Calculated properties

| Compound | Case | Method | Remark | Vertical photoluminescence energy for electron capture at charge -1 [eV] | Vertical valence-band-to-defect transition energy, initial charge -1 [eV] |
|---|---|---|---|---|---|
| alpha-GaN | substitutional Li impurity at the Ga site complexed with a substitutional Mg impurity at the Ga site (Li_Ga–Mg_Ga), total magnetization (μB): 2 for q = -1, 1 for q = -2 | DD-r2SCAN | the pair isn't bound at some charges; such values missed their lab check | 1.61 | 2.08 |